Calculated properties

HISS predicts that an O vacancy with one H inside, in amorphous InTiO (cation ratio In:Ti = 5:1) (11 potential electron traps sampled, Fermi level at the conduction band bottom) (remark: a learned potential made the glass; not checked against measurements; single trapped electrons weren't searched, and may be lower in hybrids) has a share of sites whose stable charge is +1 of 100 %.

DD-PBE0 predicts that one H substituting for O in amorphous SnO2 (12 potential electron traps sampled, Fermi level at the conduction band bottom) (remark: a learned potential made the glass; not checked against measurements) has a share of sites whose stable charge is +1 of 100 %.